{"compound": "amorphous Al2O3 with a Sn3Ru metal gate", "method": "r2SCAN with HSE06 band edges", "remark": "a learned potential made the glass; doubtful", "hole injection barrier [eV]": 3.91}
{"compound": "interface of AlAs with InGaP (In fraction 0.5625) (substrate: GaAs(110))", "method": "HSE06 with spin–orbit coupling", "ΔEc (In0.5625Ga0.4375P relative to AlAs) [eV]": 0.003, "ΔEv (AlAs relative to In0.5625Ga0.4375P) [eV]": -0.121, "calculated energy gap of AlAs [eV]": 1.969, "calculated energy gap of In0.5625Ga0.4375P [eV]": 1.851}